Computed values

Ir$_2$CoNi (C2/m, No. 12), -0.75% axial strain in the [100] direction by N12 → net magnetization 0.48 μB per atom
V$_3$In (Pm$\bar{3}$n, No. 223) by DFT-LDA → density of states N(E) averaged over approximately E$_F$ ± 0.2 eV 1.905 states/eV per atom, maximum site-projected spin moment 0.000 μ_B
BaSrCaAs$_2$ (Cmc2$_1$, No. 36) by DFT (PBEsol) → average volume per atom 32.6 A^3/atom
strontium aluminum tantalate (C2/m, No. 12) by PET-OMAD-S (machine-learned potential) → average volume per atom 11.7 A^3/atom
ReO3-type tungstia, ε$_{biax}$ = +3.6% in the (111) plane by DFT (PBEsol) → calculated energy band gap 0.44 eV [experimental value: unstrained WO3 (P21/c): band gap 2.75 eV (crystalline)]
barium hexafluorostannate (Fm$\bar{3}$m, No. 225), ε$_{biax}$ = -0.8% in the (001) plane by DFT (PBEsol) → energy relative to the unstrained structure 1.166 meV atom⁻¹, average in-plane stress (tensile positive) -1.026 GPa
InGa4PSb4 (R3m) by HSE06 hybrid DFT → density of states N(E) averaged over approximately E$_F$ ± 0.2 eV 0.030 states/eV per atom
Co$_3$Ge (Pm$\bar{3}$m, No. 221) by LDA (VWN) → density of states N(E) averaged over approximately E$_F$ ± 0.2 eV 1.788 states/eV per atom, mean Fermi velocity ⟨v$_F$⟩ 1.305 10⁵ m/s, spin polarisation in the vicinity of the Fermi level -67.43 %, maximum site-projected spin moment 1.021 μ_B